DFT results

| Compound | Case | Functional | Remark | Result |
|---|---|---|---|---|
| COOH adsorbed on Si-terminated Mo3Si(110) | - | rev-vdW-DF2 | - | net adsorbate charge (Bader partitioning of the electron density) -0.75 e; change in work function due to adsorption of one adsorbate per 1.35 nm² 0.08 eV; maximum harmonic vibrational wavenumber of the adsorbate 3553 cm^-1 |
| SiBr₂Cl adsorbed on the ScSi (010) face terminated by scandium and silicon (c axis shortest, b axis longest) | - | rev-vdW-DF2 | the program warned about an electronic state; some starts fell apart, so it may be short-lived | net adsorbate charge (Bader partitioning of the electron density) -1.11 e; change in work function due to adsorption of one adsorbate per 1.16 nm² 1.07 eV; maximum harmonic vibrational wavenumber of the adsorbate 440 cm^-1 |
| SiHN(C(CH3)(NCH3))(CH3) adsorbed on Ni(111) | - | rev-vdW-DF2 | - | net adsorbate charge (Bader partitioning of the electron density) 0.35 e; change in work function due to adsorption of one adsorbate per 0.85 nm² -1.82 eV; maximum harmonic vibrational wavenumber of the adsorbate 3078 cm^-1 |
| EtOH adsorbed on Si(100)-(2×1), with one F on each dimer atom | coverage 0.85 per nm², intact | r²SCAN+rVV10 | - | Bader net charge on the adsorbed molecule or its fragments 0.05 e; E_vac(after adsorption) − E_vac(before adsorption) -0.80 eV |
| atomic Si adsorbed on Ir(111) | - | rev-vdW-DF2 | - | net adsorbate charge (Bader partitioning of the electron density) 0.98 e; change in work function due to adsorption of one adsorbate per 1.03 nm² -0.22 eV; maximum harmonic vibrational wavenumber of the adsorbate 340 cm^-1 |
| atomic O adsorbed on fluorinated bixbyite In2O3(111), with 10.1 F per nm² | coverage of 0.56 nm⁻² | r²SCAN+rVV10 | one of several forms of this termination; a bond of the surface opens | Bader net charge on the adsorbed molecule or its fragments -0.56 e; E_vac(after adsorption) − E_vac(before adsorption) 0.18 eV; size of the Hirshfeld-partitioned spin moment on the adsorbed species 0.00 Bohr magnetons |
| (CH3)2AlCl adsorbed on unterminated Ru(0001) | non-dissociative adsorption, θ = 0.99 nm⁻² | r²SCAN+rVV10 | at best metastable, as a reacted form is lower in r2SCAN+rVV10 | Bader net charge on the adsorbed molecule or its fragments 0.27 e; ΔΦ_ads -0.74 eV |
| atomic O adsorbed on Mo(110) precovered with 2.7 N(CH3)2 per nm² | 1.12 nm² cell | rev-vdW-DF2 | - | net adsorbate charge (Bader partitioning of the electron density) -1.10 e; work-function difference between the surface with and without the adsorbate 0.00 eV; maximum harmonic vibrational wavenumber of the adsorbate 474 cm^-1 |
| MoO2Cl2 adsorbed on bare Ti(0001) | coverage 0.84 per nm², intact | r²SCAN+rVV10 | partly dissociated, with a bond stretched by over 18%; the slab's magnetism is unchecked; the slab's magnetism is probably much exaggerated; some Bader basins are ill defined | Bader net charge on the adsorbed molecule or its fragments -3.66 e |
| CH3C(CH)NCHC adsorbed on Si-terminated CoSi2(111) | - | rev-vdW-DF2 | - | net adsorbate charge (Bader partitioning of the electron density) -2.10 e; change in work function due to adsorption of one adsorbate per 1.12 nm² -0.94 eV; maximum harmonic vibrational wavenumber of the adsorbate 3056 cm^-1 |
| acetylacetone (enol) adsorbed on hydroxylated α-Al2O3(0001), with 15.3 bridging OH per nm² | non-dissociative adsorption, θ = 0.73 nm⁻² | r²SCAN+rVV10 | - | Bader net charge on the adsorbed molecule or its fragments 0.00 e; E_vac(after adsorption) − E_vac(before adsorption) -0.05 eV |
| CH₃CC adsorbed on Ru/Si-terminated CsCl-type RuSi(110) | - | rev-vdW-DF2 | - | net adsorbate charge (Bader partitioning of the electron density) -1.05 e; change in work function due to adsorption of one adsorbate per 0.97 nm² -0.53 eV; maximum harmonic vibrational wavenumber of the adsorbate 3008 cm^-1 |